{"compound": "zinc-blende GaP", "system": "Pd_Ga, charge 0, spin 3/2, about Td symmetry, nucleus: Ga with 4 P at 2.36 Å, 5.45 Å from the atom with the most spin, mean of 6 alike", "method": "HSE06", "remark": "the ground state is unsure", "N↑ − N↓ in the atom's Voronoi cell [electrons]": 0.000}